| Compound | Space group | Functional | Result |
|---|---|---|---|
| TiIr3Ga2 | Cmmm | DFT (r2SCAN) | magnetisation 0.13 T; spin polarisation at Fermi level 24 % |
| LiCa2PuS4 | P2/m | DFT (r2SCAN) | magnetisation 0.32 T |
| CaLa2Pd | Cmcm | DFT (r2SCAN) | magnetisation 0.071 T; spin polarisation at Fermi level -21 % |
| FeNi5Pt2 | I4/mmm | DFT (r2SCAN) | magnetisation 0.89 T; spin polarisation at Fermi level -50 % |
| Sr5Ga2Sn | I4/mcm | DFT (r2SCAN) | magnetisation 0.053 T; spin polarisation at Fermi level 63 % |
| VMn4Ni15 | P4/mmm | DFT (r2SCAN) | magnetisation 1.16 T; spin polarisation at Fermi level -30 % |
| Ca2FeNb2O8 | C2/c | r²SCAN+U | magnetisation 0.29 T |
| Ag2GaCrF8 | Cmmm | r²SCAN+U | magnetisation 0.21 T |
| Mn2CrVTe6 | R3 | r²SCAN+rVV10 | magnetisation 0.60 T; spin polarisation at Fermi level 91 % |
| CsMnP2S7 | C2 | r²SCAN+rVV10 | magnetisation 0.17 T; spin polarisation at Fermi level 100 % |
| Ba8Ag2Zn | C2/m | DFT (r2SCAN) | magnetisation 0.016 T; spin polarisation at Fermi level 19 % |
| Sr3La | P63/mmc | DFT (r2SCAN) | magnetisation 0.063 T; spin polarisation at Fermi level 62 % |